Calculated properties

formula	symmetry	case	theory	remark	result
layer of F adatoms on the (110) surface of CoSi2 with mixed Co-Si termination	-	A = 1.21 nm²	harmonic free energies on rev-vdW-DF2	not checked against measurements; rough, and ignores reactions; a lower bound, as no denser layer was counted	coverage in equilibrium with 10 Pa of F2 at 200 °C 17.3 per nm²; coverage in equilibrium with 10 Pa of F2 at 300 °C 17.3 per nm²; coverage in equilibrium with 10 Pa of F2 at 400 °C 17.3 per nm²
Nb7P4	C2/m	-	RPBE//rev-vdW-DF2	not checked against measurements	formation energy from the elements (from solid Nb and black phosphorus) -0.89 eV/atom
bare (111)-oriented rhodium surface	-	surface Rh atom (bonded to 9 Rh, and to O of the adsorbate; 0.1 Å above the adsorbate-free surface's top heavy atom; one of 2 alike) beside intact adsorbed MoO2Cl2, θ = 1.01 nm⁻²	PBEsol ΔSCF on r2SCAN+rVV10 geometries	its lab check passed, but had no case like this; at best metastable, as a reacted form is lower	Fermi-referenced Rh 3d5/2 XPS binding energy calibrated to a single measured peak 307.09 eV; ΔEB(Rh 3d5/2) relative to the substrate line -0.12 eV
bare (110) face of NiAl	-	C atom (bonded to H, N and 2 C; one of 2 alike) of intact adsorbed SiH3(NiPr2), θ = 1.08 nm⁻²	r2SCAN ΔSCF on r2SCAN+rVV10 geometries	not checked against measurements; partly dissociated, with a bond stretched by over 18%	initial-state part of the C 1s shift (relative to C bonded to H, N and 2 C in gaseous SiH3(NiPr2), after adding the adsorbate-free surface's work function) 0.94 eV
reaction chd* → cyclo[CH2CHCHCHCHCH]* + H* on Mo(110) precovered with 10.7 H per nm²	-	1.12 nm² cell, chd: 1,3-cyclohexadiene	harmonic transition-state theory on rev-vdW-DF2	this method missed its lab check on clean surfaces' barriers; may be too fast, as any rise to the separated fragments isn't counted	log10 of the forward rate constant in s⁻¹ at 200 °C 11.9; log10 of the forward rate constant in s⁻¹ at 300 °C 12.1; log10 of the forward rate constant in s⁻¹ at 400 °C 12.2
isolated neutral Mo–Ag diatomic system	-	lowest-energy state found, separate α and β spatial orbitals	scalar-relativistic r2SCAN	-	⟨S²⟩ at 0.7 Å 3.79; ⟨S²⟩ at 0.8 Å 8.76; ⟨S²⟩ at 0.9 Å 3.79; ⟨S²⟩ at 1 Å 3.78; ⟨S²⟩ at 1.1 Å 3.77; ⟨S²⟩ at 1.2 Å 3.77
alpha-Al2O3	R-3c	Si on Al's site next to a vacancy of O, charge 0, spin 1/2, about C1 symmetry, nucleus: Al with 5 O at 1.87 to 2.05 Å, 3.11 Å from the atom with the most spin	DD-PBE0 on HSE06 geometries	this charge is never the stable one	²⁷Al quadrupolar coupling constant 5.09 MHz; atomic spin population (Voronoi partitioning) 0.221 electrons
isolated neutral Mg–I diatomic system	-	lowest-energy state found, separate α and β spatial orbitals	scalar-relativistic LDA	unlike r2SCAN's	number of excess majority-spin electrons at a distance of 0.5 Å 1
single Ru atom on freestanding 1T-PtS2 monolayer with one S vacancy in the top S layer	-	-	rev-vdW-DF2 on r2SCAN+rVV10 geometries	the same calculation in r2SCAN+rVV10 missed its lab check	binding energy at the global-minimum site with respect to the free atom, positive if bound 4.81 eV; transition-state energy for penetration relative to the free atom -3.20 eV; energy at the global minimum site vs. adatom on the pristine sheet -1.15 eV; ΔETS for passing through the sheet (ref. adatom on pristine sheet) 0.45 eV
Ta(N(CH3)2)5 adsorbed on N-terminated ε-TaN(10-11)	-	-	RPBE//rev-vdW-DF2	the same calculation in rev-vdW-DF2 missed its lab check; some starts fell apart, so it may be short-lived	surface binding energy of the adsorbate, Eb (negative if bound) 0.66 eV; E_f (vs. Ta(s), CH4(g), NH3(g), H2(g)) 12.09 eV
amorphous phase of In-Ga-Zn-O with 1:1:2 cation stoichiometry	-	O atom (bonded to 1 In, 1 Ga and 1 Zn; 3.03 Å from the defect) at an O vacancy holding one H (charge -1; as H on metal; the missing O was bonded to 1 In and 2 Zn; nearest metals Zn at 1.9 Å, Zn at 2.3 Å, Zn at 2.9 Å, In at 2.9 Å and Zn at 3.3 Å)	LAK on r2SCAN geometries	such values missed their lab check; a learned potential made the glass; it may ionize in a larger cell; metals trap two of the electrons, and in HSE06 such forms are almost never as stable as charge +1; includes a lasting rearrangement of the glass	¹⁷O C_Q 3.73 MHz
gaseous [InH2(NH2)]2	-	-	PBE0-D3(BJ)	-	dipole moment μ 0.03 D; energy of the highest-lying occupied molecular orbital -7.57 eV; calculated HOMO–LUMO gap 6.76 eV; ZPE correction to the electronic energy 206.5 kJ/mol; standard molar entropy at 298 K 367 J/(mol K); harmonic wavenumber of the strongest infrared band 1820 cm-1
TiAs2 (titanium diarsenide)	Pnnm, no. 58	r²SCAN meta-GGA geometry, axes labelled b, a, c from longest to shortest	PBEsol	-	G/A (ballistic) across (001) 0.130 ×10¹⁵ S/m²; G/A (ballistic) across (100) 0.0875 ×10¹⁵ S/m²; G/A (ballistic) across (010) 0.166 ×10¹⁵ S/m²; G/A (ballistic) across (110) 0.118 ×10¹⁵ S/m²; G/A (ballistic) across (101) 0.129 ×10¹⁵ S/m²; G/A (ballistic) across (011) 0.134 ×10¹⁵ S/m²
Ag	Fm-3m	Cu-In pair (Cu on Ag's site and In on Ag's site), 108-site supercell, 5.02 Å apart, on lattice sites 5.03 Å apart, sharing 2 host neighbours	r²SCAN	-	closest In-Ag contact 2.92 Å; In off-site displacement 0.01 Å
2H-tungsten diselenide	-	phosphorus replacing selenium adjacent to hydrogen in an interstitial position (P_Se–H_i), 2H polytype, at the measured lattice, charge 0, C3v symmetry, local vibrational mode: the 2nd highest of 4, a bend or wag of H across its bond to P, 2-fold degenerate	r²SCAN	-	mode frequency (harmonic) 640 cm-1; harmonic vibrational frequency ω calculated with the smaller number of displacements used for comparing DFT functionals 642 cm-1; harmonic wavenumber with deuterium substituted for the hydrogen atom of the defect 476 cm-1
amorphous In-Ga oxide (In:Ga = 3:1)	-	In atom (bonded to 5 O; 3.26 Å from the defect) at an O vacancy holding two H (charge 0; as two H on metals; the missing O was bonded to 3 In; nearest metals In at 1.9 Å, In at 2.1 Å, In at 2.1 Å, In at 3.7 Å and In at 3.7 Å)	LAK on r2SCAN geometries	such values missed their lab check, which had only other elements; a learned potential made the glass	nuclear quadrupole interaction constant C_Q(¹¹⁵In) 204 MHz
gas-phase reaction AlH2Et → AlHEt + H	-	-	a collision-limit estimate on ωB97M-V//PBE0-D3(BJ)	not checked against measurements	log10 of the upper limit to the high-pressure-limit rate constant (s⁻¹) at 200 °C -23.2; log10 of the upper limit to the high-pressure-limit rate constant (s⁻¹) at 300 °C -16.2; log10 of the upper limit to the high-pressure-limit rate constant (s⁻¹) at 400 °C -11.3
α-silicon nitride	-	palladium in an interstitial position (Pd_i)	G₀W₀@r2SCAN + r2SCAN relaxation energies	a lower state may be missing; less sure for a partly filled d or f shell; a charge may not be stable; an unsure finite-size correction; the carriers may be the host's own; the host's gap may be too narrow; not converged with the cell's size; not checked against measurements	(4-/2-) defect level above the top of the valence band 6.47 eV
oxidative addition reaction PtCl2(CO)2 + NH3 → PtH(NH2)Cl2(CO)2 in the gas phase	-	-	ωB97X-D3(BJ)	-	first reactant's Hirshfeld charge on platinum 0.33 e; reacting N-H bond distance in reactant 2 1.01 Å; MBO of the reacting N–H bond in reactant 2 1.00; Hirshfeld charge on N in the second reactant -0.33 e
isolated neutral Te–W diatomic system	-	lowest electronic state found, interaction energy divided by the bare nuclear Coulomb repulsion	scalar-relativistic r2SCAN	not checked against measurements; lacks spin-orbit coupling, which matters here	screening function of the repulsive pair potential at 1.8 Å 0.000244; screening function of the repulsive pair potential at 2 Å 2.3e-05; screening function of the repulsive pair potential at 2.2 Å -8.89e-05; screening function of the repulsive pair potential at 2.4 Å -0.000136
pristine Mo(110) compared to a-SiO2 with a surface OH density of 4.1 per nm²	-	initial uptake of Mo(CO)6 after the inhibitor bis(dimethylamino)dimethylsilane (100 Pa; a full layer wherever it stays), under 10 Pa of precursor	transition-state theory on r2SCAN+rVV10 (no better than guessing on published processes)	this method missed its lab check on sticking probabilities; first steps on ideal surfaces, not a film's selectivity; one patch of a glass that a learned potential made; the slab has a lower form; this approach missed its lab check on selectivity; uptake on Mo(110) is rough; uptake on SiO2 may be too high	log10 uptake rate on Mo(110) minus log10 uptake rate on SiO2 at 150 °C 7.6; log10 uptake rate on Mo(110) minus log10 uptake rate on SiO2 at 250 °C 5.8; log10 uptake rate on Mo(110) minus log10 uptake rate on SiO2 at 350 °C 4.6
Al2O3 on Si(001) with an interfacial SiO2 layer	-	O atom (bonded to 2 Si at 1.63 to 1.65 Å with an angle of 150°; 1.7 Å from the defect's centre; 0.1 Å into the amorphous SiO2 from the Si/SiO2 interface at the channel's lower face) at a Si dangling bond (backed by two Si and one O) (charge 0; spin moment 1 μB; 0.5 Å into the Si from the Si/SiO2 interface at the channel's lower face) in a stack	HSE06 ΔSCF	atoms' shifts narrowly missed their lab check; one small model of the interface; the mean of any spin-split line	O 1s BE shift vs. the mean BE inside defect-free a-SiO2 on the channel's top surface -1.45 eV
Cu (111), bare	-	reaction [Cl]* + Ru(EtCp)2 → EtCp* + [Cl]Ru(EtCp) (Ru(EtCp)2 = bis(ethylcyclopentadienyl)ruthenium) at a full inhibitor layer of trichloro(propyl)silane (bound by Si(nPr)Cl3 → SiC3H7Cl2* + Cl*; 2.0 per nm²), less one molecule per cell,, 1.48 nm² periodic slab, gas held at 10 Pa	transition-state theory on r2SCAN+rVV10	not checked against measurements; a lower path may exist; from a constrained structure, not a true saddle; the products lie above the transition state; with estimated vibrations	lg(A/s⁻¹) for the forward reaction of the adsorbed reactant, T = 250 °C 13.9; decadic logarithm of the rate coefficient in s⁻¹ for reaction out of the adsorbed state at 250 °C -10.7
a-InGaZnO4 (cooling rate 270 K/ps)	-	Ga atom (bonded to 4 O at 1.80 to 1.90 Å) (the lower in coupling of 2 such), pristine structure from quench run 7	r2SCAN with semicore states	such values missed their lab check; a learned potential made the glass	NQCC C_Q for Ga-71 -18.4 MHz